1. amorphous Si3N4 with 4.3×10¹⁴ cm⁻² NH2 and 4.3×10¹⁴ cm⁻² NH, MoO2Cl2 adsorbed on a full inhibitor layer of 1,2-ethanedithiol (bound by ethanedithiol + NH2* → C2H5S2* + NH3; 3.4 per nm²), 1.16 nm² supercell, gas pressure 10 Pa: transition-state theory on HSE06-D3(BJ)//r²SCAN+rVV10 (remark: not checked against measurements; one patch of a glass that a learned potential made; the reference layer relaxed to a lower form; the slab has a lower form; with estimated vibrations) log10 of the equilibrium fractional coverage by the intact molecule, ignoring reactions (400 °C) -8.5
2. methylated a-SiO2 representing SiOCH, with surface densities of 2.8 nm⁻² for Si-CH3 and 1.4 nm⁻² for OH, dicarbonyl(methylcyclopentadienyl)(nitrosyl)molybdenum adsorbed, 1.45 nm² supercell, gas pressure 10 Pa: transition-state theory on r²SCAN+rVV10 (remark: not checked against measurements; one patch of a glass that a learned potential made; the slab may have a lower form) log10 of the equilibrium fractional coverage by the intact molecule, ignoring reactions (250 °C) -7.5
3. a-HfO2 with an OH site density of 6.7 sites/nm², tetrakis(tert-butoxo)hafnium adsorbed on a full inhibitor layer of butanethiol (bound by BuSH + OH* → C4H9S* + H2O; 3.3 per nm²), less one molecule per cell,, 1.19 nm² supercell, gas pressure 10 Pa: transition-state theory on rev-vdW-DF2//r²SCAN+rVV10 (remark: not checked against measurements; crowded by its periodic images; one patch of a glass that a learned potential made; with estimated vibrations) log10 of the equilibrium fractional coverage by the intact molecule, ignoring reactions (250 °C) -9.7
4. clean W(110), Mo(CO)6 adsorbed on a full inhibitor layer of butanal (bound by butanal → C4H7O* + ½ H2; 4.0 per nm²), less one molecule per cell,, 1.48 nm² supercell, gas pressure 10 Pa: transition-state theory on optB88-vdW//r²SCAN+rVV10 (remark: not checked against measurements; with estimated vibrations) log10 of the equilibrium fractional coverage by the intact molecule, ignoring reactions (250 °C) -7.3
5. clean Ru(0001), (diethylamino)trimethylsilane adsorbed, 1.01 nm² supercell, gas pressure 10 Pa: transition-state theory on r²SCAN+rVV10 log10 of the equilibrium fractional coverage by the intact molecule, ignoring reactions (250 °C) -1.8
6. a-Al2O3 with an OH site density of 7.2 sites/nm², bis(ethylcyclopentadienyl)ruthenium adsorbed on a full inhibitor layer of bis(dimethylamino)dimethylsilane (bound by SiMe2(NMe2)2 + H* → SiC4H12N* + C2H7N; 1.8 per nm²), less one molecule per cell,, 1.11 nm² supercell, gas pressure 10 Pa: transition-state theory on HSE06-D3(BJ)//r²SCAN+rVV10 (remark: not checked against measurements; one patch of a glass that a learned potential made; the slab has a lower form; with estimated vibrations) log10 of the equilibrium fractional coverage by the intact molecule, ignoring reactions (250 °C) -2.9
7. TiN(100) (clean surface), tricarbonyl(1,3-cyclohexadiene)ruthenium adsorbed on a full inhibitor layer of acetylacetone (enol) (bound by Hacac → C5H7O2* + ½ H2; 3.4 per nm²), less one molecule per cell,, 1.78 nm² supercell, gas pressure 10 Pa: transition-state theory on r²SCAN+rVV10 (remark: not checked against measurements; its electronic state is in doubt; with estimated vibrations) log10 of the equilibrium fractional coverage by the intact molecule, ignoring reactions (250 °C) -10.6